Calculated properties

orthorhombic Ba2MgSb2 (Cmc21)
functional: r2SCAN+SOC
valence split off energy: 0.42 eV
valence spin splitting: 8 meV
valence spin splitting coefficient α: 0.28 eV Å
conduction spin splitting: 0.00 meV
conduction spin splitting coefficient α: 0.15 eV Å

trigonal Na2CdSe2 (P3m1)
functional: r2SCAN+SOC
valence split off energy: 0.34 eV
valence spin splitting: 0.00 meV
conduction spin splitting: 0.00 meV
conduction spin splitting coefficient α: 0.07 eV Å

cubic TiMnIrSi (F-43m)
functional: r2SCAN+SOC
valence split off energy: 0.032 eV
valence spin splitting: 18 meV
conduction spin splitting: 0.00 meV

tetragonal CuIn5Te8 (P-42m)
functional: r2SCAN+SOC
valence split off energy: 0.44 eV
valence spin splitting: 0.00 meV
valence spin splitting coefficient α: 0.17 eV Å
conduction spin splitting: 0.00 meV
conduction spin splitting coefficient α: 0.11 eV Å

monoclinic Cs2Hg2Te2S (C2/m)
functional: r2SCAN+SOC
valence split off energy: 0.44 eV
valence spin splitting: 0.00 meV
valence spin splitting coefficient α: 0.00 eV Å
conduction spin splitting: 0.00 meV
conduction spin splitting coefficient α: 0.00 eV Å

tetragonal LaTeF (P4/nmm)
functional: r2SCAN+SOC
valence split off energy: 0.83 eV
valence spin splitting: 0.00 meV
valence spin splitting coefficient α: 0.00 eV Å
conduction spin splitting: 0.00 meV
conduction spin splitting coefficient α: 0.00 eV Å

tetragonal CsMg2Hg2As3 (P-4m2)
functional: r2SCAN+SOC
valence split off energy: 0.21 eV
valence spin splitting: 10 meV
valence spin splitting coefficient α: 0.54 eV Å
conduction spin splitting: 0.00 meV
conduction spin splitting coefficient α: 0.22 eV Å

monoclinic Cs2Cd2Te2S (C2/m)
functional: r2SCAN+SOC
valence split off energy: 0.51 eV
valence spin splitting: 0.00 meV
valence spin splitting coefficient α: 0.00 eV Å
conduction spin splitting: 0.00 meV
conduction spin splitting coefficient α: 0.00 eV Å

tetragonal Cu2InAlS4 (I-4)
functional: r2SCAN+SOC
valence split off energy: 0.058 eV
valence spin splitting: 0.00 meV
valence spin splitting coefficient α: 0.07 eV Å
conduction spin splitting: 0.00 meV